DFT results

amorphous InGaZnO4 (cooled at 270 K/ps), O atom (bonded to 2 Ga and 1 Zn at 1.85 to 1.94 Å), defect-free, quenched sample 6 | LAK on r2SCAN geometries (remark: such values missed their lab check; a learned potential made the glass) | ¹⁷O C_Q: 4.86 MHz